formula & symmetry & case & method & remark & avg. interatomic distance for bonded Zr–Se pairs [Å] & avg. interatomic distance for bonded Zr–O pairs [Å] \\
\hline
Zr(Se0.9695O0.0305)2 & P-3m1 & statistically disordered mixed crystal & r2SCAN+rVV10 & The cell didn't keep the structure that is given, since its atoms moved up to 0.9 Å from their sites, so its values are those of a distorted form & 2.69 & 2.12 \\